DFT (LDA) gives 3R-molybdenum(IV) sulfide in R3m, No. 160 (+2% uniaxial strain along [0001]) a total energy per atom referenced to zero strain of 1.136 meV per atom and an applied uniaxial stress (σ > 0 for tension) of 1.022 GPa.
PET-OMat-S (machine-learned potential) predicts that Ti3TaNb2C6 in P2/m (+3% shear strain between [100] and [001]) has a total energy per atom referenced to zero strain of 5.812 meV per atom and a shear stress τ of 5.710 GPa.
DFT-PBEsol predicts that TiSiC2 in P3m1, No. 156 (+1.6% biaxial strain in the (0001) plane, other dimensions held) (remark: doubtful) has a total energy per atom referenced to zero strain of 7.765 meV per atom.
DFT-PBEsol gives ordered Hf0.5Zr0.5O2 in P21/m, No. 11 (-0.8% biaxial strain in the (001) plane) a total energy per atom referenced to zero strain of 1.548 meV per atom and an avg. in-plane stress (+ = tension) of -2.546 GPa.
rigid-ion Morse (force field) predicts that ordered Mg0.75Zn0.25O in R-3m, No. 166 (-0.75% biaxial strain in the (10-10) plane) has a total energy per atom referenced to zero strain of 1.181 meV per atom and an avg. in-plane stress (+ = tension) of -2.726 GPa.
PET-MAD-S 1.6 (machine-learned potential) predicts that Pb3S2Se in Immm, No. 71 (+1.5% uniaxial strain along [100], other dimensions held) has a total energy per atom referenced to zero strain of 1.640 meV per atom and an applied uniaxial stress (σ > 0 for tension) of 1.246 GPa.
rVV10 predicts that GeIn3SbSe7 in P3m1, No. 156 (-1.5% biaxial strain in the (0001) plane) has a total energy per atom referenced to zero strain of 3.709 meV per atom and an avg. in-plane stress (+ = tension) of -1.487 GPa.
rigid-ion Morse (force field) gives Zn2SnO4 in Pbam (+0.5% biaxial strain in the (001) plane) a total energy per atom referenced to zero strain of 0.525 meV per atom and an avg. in-plane stress (+ = tension) of 1.478 GPa.
PET-MAD-S 1.6 (machine-learned potential) predicts that GaAl4P2Sb3 in R3m (-2.25% biaxial strain in the (10-10) plane) has a total energy per atom referenced to zero strain of 10.41 meV per atom and an avg. in-plane stress (+ = tension) of -2.927 GPa.
PET-OMat-S (machine-learned potential) gives HfZr3O8 in P-4m2 (+1.8% shear strain between [110] and [001]) a total energy per atom referenced to zero strain of 0.172 meV per atom and a shear stress τ of 0.251 GPa.
SevenNet-0 (machine-learned potential) predicts that LiAg2H6 in P321, No. 150 (+3% biaxial strain in the (10-10) plane, other dimensions held) has a total energy per atom referenced to zero strain of 5.563 meV per atom and an avg. in-plane stress (+ = tension) of 3.981 GPa.
SevenNet-0 (machine-learned potential) predicts that PrAlSn in I41md (+3% biaxial strain in the (001) plane, other dimensions held) has a total energy per atom referenced to zero strain of 15.78 meV per atom and an avg. in-plane stress (+ = tension) of 3.018 GPa.
PET-MAD-S 1.6 (machine-learned potential) gives Mg2SnGeN4 in Pc (+1% uniaxial strain along [001]) a total energy per atom referenced to zero strain of 0.720 meV per atom and an applied uniaxial stress (σ > 0 for tension) of 1.867 GPa.
DFT (LDA) predicts that cubic tin monotelluride (+2.4% uniaxial strain along [110]) has a total energy per atom referenced to zero strain of 2.549 meV per atom and an applied uniaxial stress (σ > 0 for tension) of 1.157 GPa.
r²SCAN+D3(BJ)-ATM gives W3S5Se in Cm (+3% biaxial strain in the (001) plane) a total energy per atom referenced to zero strain of 28.93 meV per atom and an avg. in-plane stress (+ = tension) of 7.936 GPa.
PET-OMAD-S (machine-learned potential) predicts that rock-salt hafnium monocarbide (-1% biaxial strain in the (001) plane) has a total energy per atom referenced to zero strain of 4.474 meV per atom and an avg. in-plane stress (+ = tension) of -5.985 GPa.
DFT-PBE predicts that Si in Ia-3 (-2% biaxial strain in the (001) plane) has a total energy per atom referenced to zero strain of 8.388 meV per atom and an avg. in-plane stress (+ = tension) of -3.707 GPa.
PET-OMat-S (machine-learned potential) predicts that Ga2NP in P3m1, No. 156 (-3% biaxial strain in the (0001) plane) has a total energy per atom referenced to zero strain of 19.36 meV per atom and an avg. in-plane stress (+ = tension) of -6.486 GPa.
DFT (LDA) gives ordered InP0.5As0.5 in P3m1, No. 156 (-1.5% uniaxial strain along [0001], other dimensions held) a total energy per atom referenced to zero strain of 2.231 meV per atom and an applied uniaxial stress (σ > 0 for tension) of -1.885 GPa.
rev-vdW-DF2 predicts that rock-salt lithium hydride (+1% biaxial strain in the (001) plane) has a total energy per atom referenced to zero strain of 0.225 meV per atom and an avg. in-plane stress (+ = tension) of 0.867 GPa.
DFT-r2SCAN gives NbCoSn in F-43m, No. 216 (-0.75% biaxial strain in the (001) plane) a total energy per atom referenced to zero strain of 2.265 meV per atom and an avg. in-plane stress (+ = tension) of -2.734 GPa.
PET-MAD-S 1.6 (machine-learned potential) gives ordered Ga0.5Al0.5Sb in Cm, No. 8 (+2.4% biaxial strain in the (001) plane, other dimensions held) a total energy per atom referenced to zero strain of 11.85 meV per atom and an avg. in-plane stress (+ = tension) of 2.597 GPa.
non-SCC DFTB (tight binding) gives BN in F-43m (+1.2% uniaxial strain along [110]) a total energy per atom referenced to zero strain of 1.808 meV per atom and an applied uniaxial stress (σ > 0 for tension) of 7.470 GPa.
DFT-PBEsol predicts that CdZnSnO4 in Imma, No. 74 (-0.8% biaxial strain in the (010) plane) has a total energy per atom referenced to zero strain of 1.272 meV per atom and an avg. in-plane stress (+ = tension) of -1.765 GPa.
PET-OMat-S (machine-learned potential) predicts that TlAl2CAs in P4mm (+1% biaxial strain in the (001) plane) has a total energy per atom referenced to zero strain of 1.580 meV per atom and an avg. in-plane stress (+ = tension) of 1.271 GPa.
PET-OMat-S (machine-learned potential) gives HfWTi3C5 in R3m, No. 160 (-0.5% biaxial strain in the (0001) plane) a total energy per atom referenced to zero strain of 0.947 meV per atom and an avg. in-plane stress (+ = tension) of -2.793 GPa.
PET-OMat-S (machine-learned potential) gives La3Sc3Tl2C2 in P-4m2, No. 115 (+3% biaxial strain in the (001) plane, other dimensions held) a total energy per atom referenced to zero strain of 18.01 meV per atom and an avg. in-plane stress (+ = tension) of 3.783 GPa.
PET-OMAD-S+D3(BJ) (machine-learned potential) predicts that PbHgSeTe in P63mc, No. 186 (+2.4% biaxial strain in the (0001) plane) has a total energy per atom referenced to zero strain of 5.940 meV per atom and an avg. in-plane stress (+ = tension) of 1.197 GPa.
DFT-r2SCAN gives BaSrHfZrO6 in F-43m, No. 216 (+2% biaxial strain in the (001) plane, other dimensions held) a total energy per atom referenced to zero strain of 13.78 meV per atom and an avg. in-plane stress (+ = tension) of 7.635 GPa.
DFT-r2SCAN predicts that BaCaTi2O6 in Pmm2, No. 25 (+1.5% uniaxial strain along [010]) has a total energy per atom referenced to zero strain of 1.869 meV per atom and an applied uniaxial stress (σ > 0 for tension) of 3.338 GPa.
DFT-PBE predicts that K3AgCr2O8 in P-3m1, No. 164 (+3.38% shear strain between [0001] and [1-100]) has a total energy per atom referenced to zero strain of 0.340 meV per atom and a shear stress τ of 0.208 GPa.
EAM (force field) gives AgCuAl2 in P-6m2 (-1.5% biaxial strain in the (0001) plane, other dimensions held) (remark: doubtful: it relaxed to a cell whose proportions differ from the given one's by over 8%) a total energy per atom referenced to zero strain of 6.090 meV per atom and an avg. in-plane stress (+ = tension) of -4.283 GPa.